First-principles data

Ga-site In (InGa) (site 2 of 3) in monoclinic ordered Ga$_{0.5}$Al$_{0.5}$Sb in Pm, no. 6 (1 out of 6) was studied in SevenNet-0 (machine-learned potential), where its substitution energy equals 0.11 eV. Ta-site W (WTa) (site 4 of 4) in orthorhombic Ta$_{3}$S$_{2}$ in Aem2, no. 39 (1 out of 24) was studied in DFT-r2SCAN (remark: doubtful: it includes the strain energy of another functional's geometry), where its substitution energy equals 1.41 eV. Se-site Cl (ClSe) in hexagonal MoSSe in P$\bar{6}$m2, no. 187 (1 out of 8) was studied in DFT (LDA) (remark: doubtful: it includes the strain energy of another functional's geometry), where its substitution energy equals 0.30 eV. Within revTPSS, Pt substituting for Ni (next to 4 Ga and 8 Ni) in Ni6GaSi in P4/mmm (1 in 24) (remark: doubtful: it includes the strain energy of another functional's geometry) is found to have a substitution energy of -0.15 eV. Fe-site Mn (MnFe) (next to 8 Fe) in cubic Co$_{7}$Fe$_{9}$ in Pm$\bar{3}$m, no. 221 (1 out of 18) was studied in SevenNet-0 (machine-learned potential), where its substitution energy equals 0.38 eV. Ga-site Pb (PbGa) in trigonal GaP (gallium phosphide) in P3m1, no. 156 (1 out of 18) was studied in DFT (LDA) (remark: doubtful: it includes the strain energy of another functional's geometry), where its substitution energy equals 2.21 eV. Within MACE-MPA-0+D3(BJ) (machine-learned potential), As-site Si (SiAs) in trigonal ordered In$_{2.5}$Ga$_{0.5}$N$_{2}$As in P31m, no. 157 (1 out of 6) is found to have a substitution energy of 1.22 eV. W-site Al (AlW) in hexagonal WTaS$_{4}$ in P$\bar{6}$m2, no. 187 (1 out of 4) was studied in MACE-MPA-0 (machine-learned potential) (remark: doubtful: it includes the strain energy of another functional's geometry), where its substitution energy equals 1.04 eV. Within DFT-PBEsol, F-site O (OF) in orthorhombic PbFCl in Pmmn, no. 59 (-2% (100) epitaxial strain, dopant fraction 1/8) is found to have a substitution energy of 3.35 eV. In-site Sn (SnIn) (site 1 of 2) in trigonal GaIn$_{2}$As$_{3}$ in P3m1, no. 156 (1 out of 8) was studied in DFT-PBE (remark: doubtful), where its substitution energy equals 0.58 eV. Within SevenNet-0 (machine-learned potential), Y-site Sc (ScY) in tetragonal GaYN$_{2}$ in P$\bar{4}$m2, no. 115 (1 out of 8) is found to have a substitution energy of -0.61 eV. Ta-site Ti (TiTa) in hexagonal ordered Ta$_{0.4}$Nb$_{0.6}$N in P$\bar{6}$m2, no. 187 (1 out of 8) was studied in PET-MAD-S 1.6 (machine-learned potential), where its substitution energy equals -1.22 eV.